Simulation summary

* 3R-WS₂ (space group R3m), free-standing 2D crystal, 1L: PBEsol+D3(BJ)-ATM+SOC hole effective mass (harmonic mean over directions) 0.355 m_0
* GaAl3N4 (space group P-43m), C substituting for N, 1 in 16: DFT (PBEsol) a-axis length 4.422 Å, mean distance between the dopant and its 4 nearest neighbours 1.950 Å, relative change in mean atomic volume 1.067 %
* Co3NiCu (space group Imm2), (010) surface, 7.1 Å film: DFT (PBE) density of states within about 0.2 eV of the Fermi energy 1.158 states/eV per atom, spin polarisation in the vicinity of the Fermi level -72.59 %, largest local spin magnetic moment μ_spin 1.862 μ_B
* MgCd₃O₄ (space group P3m1): AM05 (remark: doubtful: the gap is so narrow that the bands may be inverted) conduction-band effective mass 0.08 m_0